{"formula": "hydroxylated α-cristobalite SiO2(101) (single silanols, 4.9 OH/nm²)", "case": "C atom (in a molecule with no bond to the surface; bonded to 3 H and C) of intact adsorbed BuPO3H2, coverage 0.61 per nm²", "xc": "r2SCAN ΔSCF on r2SCAN+rVV10 geometries", "remark": "its lab check passed, but had no case like this", "core-level C 1s binding energy (from the vacuum level of the adsorbate-free surface, calibrated to one measured line) [eV]": 290.35}